compound, system, method, remark, ¹⁷O quadrupolar coupling constant C_Q [MHz]
amorphous In2O3, "O atom (bonded to 4 In; 2.71 Å from the defect) at an O vacancy holding two H (charge 0; as two H on metals; the missing O was bonded to 4 In; nearest metals In at 1.8 Å, In at 2.4 Å, In at 2.5 Å, In at 3.1 Å and In at 3.7 Å)", HSE06 on r2SCAN geometries, such values missed their lab check; a learned potential made the glass, 3.07
amorphous form of InGaZnO4, "O atom (bonded to 2 Ga and 1 Zn; 3.32 Å from the defect) at an O vacancy holding one H (charge -1; as H on metal; the missing O was bonded to 2 In and 1 Ga; nearest metals In at 1.9 Å, In at 2.5 Å, Ga at 3.1 Å, Ga at 3.7 Å and Ga at 3.8 Å)", HSE06 on r2SCAN geometries, "such values missed their lab check; a learned potential made the glass; it may ionize in a larger cell; metals trap two of the electrons, and in HSE06 such forms are almost never as stable as charge +1; the sign means little, as η is near 1", 5.18
"amorphous multicomponent oxide with In, Ga and Zn cations in a mole ratio of 2:1:1", "O atom (bonded to 3 In and 1 Zn at 2.08 to 2.45 Å), pristine, quenched model 6", HSE06 on r2SCAN geometries, such values missed their lab check; a learned potential made the glass, 4.63
"amorphous multicomponent oxide with In, Ga and Zn cations in a mole ratio of 4:2:3", "O atom (bonded to 3 In and 1 Zn at 1.96 to 2.22 Å), pristine, quenched model 6", LAK on r2SCAN geometries, such values missed their lab check; a learned potential made the glass, 2.03